r2SCAN predicts that hafnium on the indium site near the interface of a-Al2O3 on a-In3GaZn2O8 (at a depth of 2.4 Å in amorphous In3GaZn2O8 from interface 1) (remark: one site in one model; shallow levels aren't counted) has a stable charge state across the a-In3GaZn2O8 band gap of 1 e.

r2SCAN gives V_O near the a-HfO2/a-In3GaZn2O8 interface (1.2 Å from interface 2 in a-HfO2, coordinated by 3 Hf) (remark: one site in one model; shallow levels aren't counted; the defect moves or rebonds away from this site; a lower structure may be missing) a stable charge state across the a-In3GaZn2O8 band gap of 2 e.